First-principles data

[r2SCAN+rVV10] α-cristobalite SiO2(101) slab terminated by 4.9 single Si–OH groups per nm² of surface, etch step (*O)2SiCl2 + HCl(g) + H2O(g) → (*O)SiCl3 + *OH + H2O(g) (HCl breaking the Si-O back bond, with H2O as the proton's relay; once the site has reacted with 1 HCl), in-plane cell area of 1.63 nm² (remark: not checked against measurements): overall reaction energy (isolated reactants to isolated products) = 0.60 eV, overall reaction energy at the best site identified (reactants and products both separated) = -0.01 eV, ΔE_rxn from isolated reactants to adsorbed products (before desorption) = -0.02 eV
[optB88-vdW//rev-vdW-DF2] reaction SiH2Cl2* → SiH2Cl* + Cl* on Si-terminated tetragonal WSi2(112) precovered with 4.0 N(CH3)2 per nm², A = 1.24 nm² (remark: not checked against measurements): reaction energy with each species adsorbed separately = -0.76 eV